N on O's site in amorphous InGaZnO4 of low density (5.53 g/cm³), at an O site originally bonded to Ga at 1.83 Å, Zn at 1.98 Å, In at 2.16 Å, Zn at 2.49 Å; HSE06 (remark: a learned potential made the glass; not checked against measurements, and a related check on crystals missed; a single hole may be bound too weakly; one site in one model); (0/+1) level's depth below the conduction band minimum 1.47 eV; (−1/0) level's depth below the conduction band minimum 0.73 eV; (0/+1) level relative to the valence band maximum 1.09 eV; (−1/0) level relative to the valence band maximum 1.83 eV
amorphous HfO2 with 6.7 OH per nm², H2 adsorbed on a full inhibitor layer of trimethoxy(propyl)silane (bound by Si(nPr)(OMe)3 + H* → SiC5H13O2* + CH4O; 2.5 per nm²), 1.19 nm² cell, gas at 10 Pa; transition-state theory on HSE06-D3(BJ)//r²SCAN+rVV10 (remark: r2SCAN+rVV10 missed its lab check on layers' densities and losses; one patch of a glass that a learned potential made; the reference surface relaxed to a lower form); log10 θ_eq of the intact molecule at 250 °C, neglecting reactions -6.7
single Mn adatom on α-cristobalite SiO2(101) with 4.9 single silanols per nm², adsorbed without reacting with the surface; rev-vdW-DF2 (remark: the same calculation in r2SCAN+rVV10 missed its lab check); binding energy relative to the free atom (positive = bound) 0.38 eV
0.25 ML O(hcp)/Ru(0001)-(2×2), Ga atom (in CH3Ga; bonded to C, and to 3 Ru of the surface) of reacted GaMe3 (split into CH3Ga (on Ru) and 2 × CH3 (on Ru)), coverage = 0.99/nm2; RPBE ΔSCF on r²SCAN+rVV10 geometries (remark: its lab check passed, but had no case like this; its calibration, in a metal, may not carry over; other products may be lower); binding energy of the Ga 2p3/2 photoemission line (zero at the Fermi level, calibrated using one measured line) 1116.23 eV
surface reaction CCHCO(ads) → CHC(ads) + CO(ads) on CH3C-covered Ir(111) (4.8 CH3C per nm²), supercell area of 1.03 nm²; r²SCAN+rVV10//rev-vdW-DF2 (remark: the same calculation in rev-vdW-DF2 missed its lab check on clean surfaces' barriers); barrier height from the adsorbed reactant to the transition state 0.92 eV; reverse barrier referenced to the products adsorbed separately 1.09 eV; E_TS(covered) − E_TS(clean), both relative to the gas phase 0.49 eV
Si(100)-(2×1):H with one H on each dimer atom, etch step H2O2(g) → H2O (near the surface, with no covalent bond to it) + O (on its neighbour Si and a further Si), with the surface's Si-Si parted (the first reaction of H2O2 near the Si-Si back bond of (*Si)2(*SiH)SiH), 1.18 nm² supercell; transition-state theory on HSE06-D3(BJ)//r²SCAN+rVV10 (remark: r2SCAN+rVV10 missed its lab check on barriers; another bond may react more easily); log10 r (r in s⁻¹ per free site) from the gas phase at 1 Torr, 25 °C -12.8; log10 r (r in s⁻¹ per free site) from the gas phase at 1 Torr, 250 °C -6.4; log10 r (r in s⁻¹ per free site) from the gas phase at 1 Torr, 600 °C -2.8; log10 k (k in s⁻¹) at 25 °C, starting from the adsorbed state -6.5; log10 k (k in s⁻¹) at 250 °C, starting from the adsorbed state 1.4; log10 k (k in s⁻¹) at 600 °C, starting from the adsorbed state 5.6
alpha-alumina [R-3c, no. 167], complex formed by an Al monovacancy and a Ge atom occupying an Al lattice site (VAl–GeAl), lowest-energy structure on the migration pathway; PBEsol (remark: a rival form or path lies close; not checked against measurements); relaxation volume in charge state -2 with the Fermi level at the valence band maximum 6.1 Å³; V_rel (q = -2, E_F = CBM) -10.3 Å³
intermetallic Cu3Pt [Pm-3m, no. 221], CTB on (111); r2SCAN (remark: not checked against measurements); fault energy per unit area 19.6 mJ/m²
OH-terminated a-MoO3 (4.1 OH/nm²) as a model for molybdenum native oxide, reaction O-H* + MoO2Cl2 → O-MoO2Cl* + HCl at a full inhibitor layer of aniline (bound by aniline + OH* → C6H6N* + H2O; 2.7 per nm²), less one molecule per cell,, surface cell area 1.46 nm²; optB88-vdW//r²SCAN+rVV10 (remark: not checked against measurements; a structure isn't fully relaxed; from a constrained structure, not a true saddle; one patch of a glass that a learned potential made); transition-state energy relative to the adsorbed state 0.93 eV
surface reaction CH2C(ads) + O(ads) → CHC(ads) + OH(ads) on Pt(111); harmonic transition-state theory on optB88-vdW//rev-vdW-DF2 (remark: the same calculation in rev-vdW-DF2 missed its lab check on barriers); log10 of the forward rate constant in s⁻¹ at 200 °C, per site at unit coverages -1.2; log10 of the forward rate constant in s⁻¹ at 300 °C, per site at unit coverages 1.3; log10 of the forward rate constant in s⁻¹ at 400 °C, per site at unit coverages 3.1; log10 of the reverse reaction rate per site in s⁻¹ at unit coverages and 300 °C 8.6
F–P bond cleavage in adsorbed PF on Mo(110), leaving F* and P*; rev-vdW-DF2 (remark: not checked against measurements); ΔE of reaction with adsorbates at infinite separation -1.05 eV